First-principles data

We ran GFN1-xTB (tight binding) on C4 Mo1 Si3 (Cm) (uniaxially strained by -3% along [001]) and found that its computed electronic band gap is 0.0 eV.
When CdS (R3m) is calculated with r2SCAN, the computed electronic band gap is 1.6 eV. In the lab, CdS (P63mc) shows a band gap of 2.42 eV (bulk).
We ran LDA on Mo2 S1 Se2 Te1 (P3m1) ((0001)-plane biaxial strain: +1.5%) and found that its computed electronic band gap is 0.3 eV.
We ran PBE on Ba4 Bi1 Sb1 (I4mm) ((001)-plane biaxial strain: -1.6%) and found that its computed electronic band gap is 0.0 eV.
We ran r2SCAN on CsCl-type LaZn (Pm-3m) and found that its computed electronic band gap is 0.0 eV. When LaZn (Pm-3m) is measured, the band gap is 0 eV (B2, a metal, no gap).
We ran PBE on Br1 Cu2 N1 (P-4m2) and found that its computed electronic band gap is 0.0 eV.
When Ag2 Ca1 Pb2 Zr1 (P-62m) (at 2 GPa) is calculated with PBE0, the computed electronic band gap is 0.9 eV.
When β-lithium phosphate (uniaxially strained by +1.6% along [001]) is calculated with PBEsol, the computed electronic band gap is 5.7 eV. Experiment gives unstrained Li3PO4 (γ, Pnma) a band gap of 8.0 eV (single crystal).